| compound | functional | remark | result |
|---|---|---|---|
| a-SnO₂-ZnO-In₂O₃-MgO (molar ratio 53:28.1:8.1:10.8) | r2SCAN+rVV10 | a learned potential made the glass | mass per unit volume 6.206 g/cm^3; modulus of elasticity 120 GPa; avg. CN of cations 5.37; avg. bond length 2.066 Å; formation energy per atom -1.82 eV atom⁻¹ |
| Fe₇₁B₁₅W₁₄ metallic glass | r2SCAN | a learned potential made the glass | mass per unit volume 9.658 g/cm^3; mean coordination number 12.2; avg. bond length 2.542 Å; formation energy per atom 0.149 eV atom⁻¹ |
| a-H₃₉N₁₇Si₄₄ (1.639 g/cm3) | r2SCAN+rVV10 | a learned potential made the glass | modulus of elasticity 37.9 GPa; mean coordination number 3.68; avg. bond length 2.080 Å; formation energy per atom -0.201 eV atom⁻¹; scalar pressure -0.87 GPa |
| a-SiO₂-Al₂O₃-TiO₂-B₂O₃ (molar ratio 81.5:5.4:9.8:3.3) | r2SCAN with HSE06's shift | a learned potential made the glass | theoretical Tauc bandgap Eg 4.85 eV; real part of the refractive index at 633 nm 1.535 |
| a-Y₂O₃-ZrO₂ (molar ratio 49.3:50.7) | r2SCAN | a learned potential made the glass | static relative permittivity 20.7 |
| a-TiO₂-HfO₂-Ta₂O₅ (molar ratio 82.9:13.5:3.6) | r2SCAN | a learned potential made the glass | static relative permittivity 29.2 |
| a-SiO₂-Ta₂O₅-Al₂O₃ (molar ratio 75.8:21.1:3.1) | r2SCAN | a learned potential made the glass | formation energy per atom -2.922 eV atom⁻¹ |
| a-GeO₂-SiO₂ (molar ratio 59:41) | r2SCAN | a learned potential made the glass | static relative permittivity 4.76 |
| a-Sb₄₀Se₃₅Te₂₅ | r2SCAN with HSE06's shift | a learned potential made the glass | real part of the refractive index at 1550 nm 4.098 |
| a-HfO₂-TiO₂ (molar ratio 73:27) | r2SCAN+rVV10 | a learned potential made the glass | mass per unit volume 8.174 g/cm^3; modulus of elasticity 147 GPa; avg. CN of cations 6.33; avg. bond length 2.070 Å; formation energy per atom -3.62 eV atom⁻¹ |
| amorphous Fe64P21B15 | r2SCAN | a learned potential made the glass | mass per unit volume 6.714 g/cm^3; mean coordination number 11.2; avg. bond length 2.455 Å; formation energy per atom -0.102 eV atom⁻¹ |
| a-Al₂O₃-ZrO₂-La₂O₃ (molar ratio 36.6:47.3:16) | r2SCAN+rVV10 | a learned potential made the glass | mass per unit volume 4.728 g/cm^3; modulus of elasticity 116 GPa; avg. CN of cations 5.61; avg. bond length 2.101 Å; formation energy per atom -3.49 eV atom⁻¹ |